[r2SCAN] hexagonal La2O3, F-on-O substitution (FO), at the 1a Wyckoff position with 6 La + 6 O neighbours, average distance 2.94 Å: net atomic charge of F from Bader analysis, defect charge state +1 = -0.86 e
[r2SCAN] c-BN, F in an interstitial position (F_i): net atomic charge of F from Bader analysis, defect charge state +1 = -0.59 e, net atomic charge of F from Bader analysis, defect charge state 0 = -0.81 e, net atomic charge of F from Bader analysis, defect charge state -1 = -0.93 e
[PBEsol] interstitial F in a stack of orthorhombic Hf0.5Zr0.5O2 between TiN(111) electrodes with 5.6 more O per nm², 1.6 Å deep in the electrode from interface 1, areal density 6.3×10¹³ cm⁻² (remark: one site in one model; the defect moves or rebonds away from this site): charge state of the F atom by Bader charge partitioning = -0.85 e
[r2SCAN+rVV10] rhombohedral GeTe, F in an interstitial position (F_i): net atomic charge of F from Bader analysis, defect charge state +1 = -0.79 e, net atomic charge of F from Bader analysis, defect charge state -1 = -0.83 e
[r2SCAN] FeSi-type RuSi, F-on-Si substitution (FSi): net atomic charge of F from Bader analysis, defect charge state +1 = -0.68 e, net atomic charge of F from Bader analysis, defect charge state 0 = -0.69 e, net atomic charge of F from Bader analysis, defect charge state -1 = -0.70 e
[r2SCAN] tetragonal PbTiO3 in P4mm, interstitial F (remark: the guest may have taken a host atom's site): net atomic charge of F from Bader analysis, defect charge state +1 = -0.77 e
[r2SCAN] zinc-blende AlAs in F-43m, F-on-As substitution (FAs): net atomic charge of F from Bader analysis, defect charge state +2 = -0.97 e, net atomic charge of F from Bader analysis, defect charge state 0 = -1.02 e
[PBEsol] F on N's site in a stack of monoclinic ZrO2(010) between TiN(001) electrodes with 5.5 more O per nm², in the electrode's outer plane at interface 1, at a site bonded to 5 Ti, 9.2×10¹³ per cm² (remark: one site in one model): charge state of the F atom by Bader charge partitioning = -0.83 e
[r2SCAN] tetragonal GeO2, F in an interstitial position (F_i): net atomic charge of F from Bader analysis, defect charge state +1 = -0.76 e, net atomic charge of F from Bader analysis, defect charge state -1 = -0.82 e
[LAK] F on N's site in a stack of monoclinic HfO2(010) between TiN(001) electrodes, in the electrode's outer plane at interface 1, at a site bonded to 5 Ti, 9.4×10¹³ per cm² (remark: one site in one model): charge state of the F atom by Bader charge partitioning = -0.88 e
[PBEsol] interstitial F in a heterostructure of monoclinic HfO2(001) between Ti3AlC(001) electrodes, 4.1 Å deep in the electrode from interface 1, areal density 7.5×10¹³ cm⁻² (remark: one site in one model): charge state of the F atom by Bader charge partitioning = -1.00 e
[r2SCAN] zinc-blende GeSi in F-43m, F on Ge's site: net atomic charge of F from Bader analysis, defect charge state +1 = -0.93 e, net atomic charge of F from Bader analysis, defect charge state 0 = -0.94 e, net atomic charge of F from Bader analysis, defect charge state -1 = -0.93 e
[r2SCAN] rhombohedral TiBaO3, F in an interstitial position (F_i) (remark: the guest may have taken a host atom's site): net atomic charge of F from Bader analysis, defect charge state +2 = -0.81 e
[r2SCAN] rutile TiO2 in P42/mnm, F on O's site: net atomic charge of F from Bader analysis, defect charge state +1 = -0.78 e
[r2SCAN+rVV10] α-As2Te3 in C2/m, F on Te's site, on the 4i site with 3 As neighbours at a mean 2.82 Å: net atomic charge of F from Bader analysis, defect charge state +1 = -0.71 e, net atomic charge of F from Bader analysis, defect charge state -1 = -0.73 e
[r2SCAN] β-Ga2O3 in C2/m, F in an interstitial position (F_i): net atomic charge of F from Bader analysis, defect charge state -1 = -0.82 e